Task: estimate the r2SCAN+rVV10 result for Y4PtTeSe2 (P2/m).
Answer: 5p-projected electron count per Te site in the occupied bands 4.5, normalized first moment of the occupied Te 5p projected density of states about EF -4.25 eV, 4p-projected electron count per Se site in the occupied bands 4.7 and normalized first moment of the occupied Se 4p projected density of states about EF -4.58 eV

Task: estimate the DFT (r2SCAN) result for Y₃Mg₃Rh₂Ir (P-62m).
Answer: 4d-projected electron count per Y site in the occupied bands 2.1, normalized first moment of the occupied Y 4d projected density of states about EF -2.35 eV, 4d-projected electron count per Rh site in the occupied bands 8.7, normalized first moment of the occupied Rh 4d projected density of states about EF -2.33 eV, 5d-projected electron count per Ir site in the occupied bands 8.6 and normalized first moment of the occupied Ir 5d projected density of states about EF -2.47 eV

Task: estimate the DFT (r2SCAN) result for Hf₈NiIr₃ (C222).
Answer: atomic volume 19.4 Å³/atom

Task: estimate the DFT (r2SCAN) result for Y₂AgGa₈ (P4/mmm).
Answer: C_abs/V of a small sphere in water (400–700 nm) 10 μm²/μm³ and C_abs/V of a small sphere in water (700–1350 nm) 3.3 μm²/μm³

Q: What does DFT (r2SCAN) give for Ti₂Ni₂Cu (P4/mbm)?
A: The 3d-projected local density of states at the Fermi level per eV per titanium atom is 1.20, the 3d-projected local density of states at the Fermi level per eV per nickel atom is 0.35 and the 3d-projected local density of states at the Fermi level per eV per copper atom is 0.21.

Task: estimate the DFT (r2SCAN) result for Sc₃Hf₂Co₂ (C2/m).
Answer: elastic stiffness C44 35.7 GPa, elastic stiffness C55 36.1 GPa, elastic stiffness C66 54.1 GPa, elastic stiffness C15 -4.7 GPa, elastic stiffness C25 0.6 GPa and elastic stiffness C35 -4.1 GPa

Q: What does hybrid DFT (HSE06) give for PbCrOsO₆ (P312)?
A: The calculated minimum direct energy gap is 0.74 eV.

Q: What does DFT (r2SCAN) give for PtAg3Zn4 (P4/mmm)?
A: The elastic stiffness C11 is 176 GPa, the elastic stiffness C12 is 78.1 GPa, the elastic stiffness C13 is 113 GPa, the elastic stiffness C33 is 123 GPa, the elastic stiffness C44 is 62.5 GPa and the elastic stiffness C66 is 33.9 GPa.